## CaZn<sub>2</sub>PCl<sub>3</sub> [Pm, no. 6]
DFT-PBEsol results
computed smallest direct gap: 1.761 eV

## CaZrGeO5 [C2/c], -1.6% biaxial strain in the (001) plane
DFT-HSE06 results
computed smallest direct gap: 5.806 eV

## LaAgOS [P4/nmm]
DFT-PBEsol results
computed smallest direct gap: 1.336 eV

## InGa<sub>3</sub>P<sub>3</sub>As [Amm2, no. 38], ε_[001] = -0.5%, uniaxial
PBEsol+D3+SOC results
computed smallest direct gap: 0.813 eV

## NaY<sub>2</sub>AgSe<sub>4</sub> [P2/m, no. 10], ε_[010] = -1%, uniaxial
HLE17 results
computed smallest direct gap: 2.499 eV

## YSH [P-6m2, no. 187], ε<sub>biax</sub> = -0.8% in the (11-20) plane
rMGGAC results
computed smallest direct gap: 2.708 eV

## LiLuNiSn [F-43m], +2% biaxial strain in the (001) plane, other dimensions held
OFR2 results
computed smallest direct gap: 0.903 eV

## YSc<sub>2</sub>AlN<sub>4</sub> [Cmmm, no. 65], ε<sub>biax</sub> = +3.6% in the (010) plane
DFT-HSE06 results
computed smallest direct gap: 1.284 eV

## LaAg<sub>2</sub>InO<sub>4</sub> [P-3m1, no. 164]
DSH results
computed smallest direct gap: 3.619 eV

## SrCO3 [R3m], +2% uniaxial strain along [1-100]
DFT-PBEsol results
computed smallest direct gap: 4.638 eV

## CdBe<sub>3</sub>S<sub>3</sub>Se [Pmm2, no. 25]
r2SCAN0 results
computed smallest direct gap: 4.625 eV

## Sr<sub>3</sub>Al<sub>2</sub>As<sub>4</sub> [C2/c, no. 15], ε<sub>biax</sub> = +1.5% in the (100) plane
DD-PBE0 results
computed smallest direct gap: 1.841 eV

## Si<sub>2</sub>CN<sub>4</sub> [Aea2, no. 41]
DFT-HSE06 results
computed smallest direct gap: 5.864 eV

## Zn3GaAlSe6 [R3m]
DFT-HSE06 results
computed smallest direct gap: 0.219 eV

## B<sub>5</sub>N<sub>3</sub>PAs [Imm2, no. 44]
mBEEF results
computed smallest direct gap: 0.805 eV

## ZnC4H4SeS3 [P1], at 2 GPa
mTASK results
computed smallest direct gap: 2.959 eV